tetragonal KN3 (I4/mcm) was studied in r2SCAN+rVV10, where its hole polaron level above the VBM equals 0.99 eV and its stabilisation energy of the self-trapped hole relative to the delocalised hole equals 0.37 eV.
Within r2SCAN+rVV10, Ba2MgCl6 (P21/c) is found to have a hole polaron level above the VBM of 2.51 eV, a stabilisation energy of the self-trapped hole relative to the delocalised hole of 0.88 eV and a hole polaron hopping barrier of 0.198 eV.
Rb2C2O4 (Pbam) was studied in r2SCAN+rVV10, where its hole polaron level above the VBM equals 3.16 eV and its stabilisation energy of the self-trapped hole relative to the delocalised hole equals 1.24 eV.
CuNbO3 (C2/m) was studied in r2SCAN, where its hole polaron level above the VBM equals 0.61 eV and its stabilisation energy of the self-trapped hole relative to the delocalised hole equals 0.29 eV.
Within r2SCAN+rVV10, M-LiTa3O8 is found to have a hole polaron level above the VBM of 2.12 eV, a stabilisation energy of the self-trapped hole relative to the delocalised hole of 0.75 eV and an energy level above the VBM of a hole self-trapped on O of 2.12 eV.
Within r2SCAN, Ti3SnO8 (P2) is found to have a hole polaron level above the VBM of 1.72 eV and a stabilisation energy of the self-trapped hole relative to the delocalised hole of 0.569 eV.
Sr2La2O5 (Cmce) was studied in r2SCAN, where its hole polaron level above the VBM equals 1.41 eV and its stabilisation energy of the self-trapped hole relative to the delocalised hole equals 0.424 eV.
Within r2SCAN, KNaLaTaO5 (P4/nmm) is found to have a hole polaron level above the VBM of 2.63 eV and a stabilisation energy of the self-trapped hole relative to the delocalised hole of 0.976 eV.
Within r2SCAN, Na3PO4 (Pmn21) is found to have a hole polaron level above the VBM of 2.38 eV and a stabilisation energy of the self-trapped hole relative to the delocalised hole of 1.00 eV.
Rb2LiVO4 (Cmc21) was studied in r2SCAN, where its hole polaron level above the VBM equals 1.38 eV and its stabilisation energy of the self-trapped hole relative to the delocalised hole equals 0.55 eV.
Ba2Ta2O7 (Cmcm) was studied in r2SCAN, where its hole polaron level above the VBM equals 2.65 eV and its stabilisation energy of the self-trapped hole relative to the delocalised hole equals 0.929 eV.
Within r2SCAN, Rb2SiS3 (C2/m) is found to have a hole polaron level above the VBM of 1.37 eV and a stabilisation energy of the self-trapped hole relative to the delocalised hole of 0.46 eV.
Mg4Se3S (R3m) was studied in r2SCAN+rVV10, where its hole polaron level above the VBM equals 0.57 eV and its stabilisation energy of the self-trapped hole relative to the delocalised hole equals 0.159 eV.
corundum-type Mg4Ta2O9 (P-3c1) was studied in r2SCAN, where its hole polaron level above the VBM equals 2.28 eV, its stabilisation energy of the self-trapped hole relative to the delocalised hole equals 0.86 eV and its energy level above the VBM of a hole self-trapped on O equals 2.28 eV.
Within r2SCAN, Sc3Al5O12 (Ia-3d) is found to have a hole polaron level above the VBM of 2.48 eV and a stabilisation energy of the self-trapped hole relative to the delocalised hole of 0.816 eV.
La3Al5O12 garnet was studied in r2SCAN, where its hole polaron level above the VBM equals 1.84 eV, its stabilisation energy of the self-trapped hole relative to the delocalised hole equals 0.44 eV and its energy level above the VBM of a hole self-trapped on O equals 1.84 eV.